Simulation summary

Q: What does GGA-PBEsol give for TaP4 (C2/c)?
A: The formation energy is -0.39 eV/atom.

Q: What does WC give for SnTe₄Zn₃ (P4̄3m)?
A: The density of states N(E) averaged over approximately E_F ± 0.2 eV is 0.194 states/eV per atom.

Task: estimate the r²SCAN result for AlOV₂ (P6₃/mmc).
Answer: computed bandgap 0.00 eV

Task: estimate the GGA-PBEsol result for SSeTe₂Zn₄ (Amm2).
Answer: conduction-band effective mass 0.11 m0